Calculated properties

CsKNaH₂F in I4mm; DFT (r2SCAN) (remark: doubtful: the cell and its end members may not have kept one structure); mixing energy relative to CsNa₂H₂F and CsK₂H₂F in the Immm structure: 15.14 meV per atom